Computed values

According to DFT-PBEsol, Ga2AlInP4 [Pm] has an energy of mixing from GaAlP2 and GaInP2 in the Pm structure of 9.195 meV/atom.